1. tetragonal CaAg2Si2 [I4/mmm]: r2SCAN cell volume per atom 19.1 Å3/atom
2. orthorhombic Ge7C [Amm2], (001) biaxial strain, ε = -1.6%: r2SCAN cell volume per atom 19.6 Å3/atom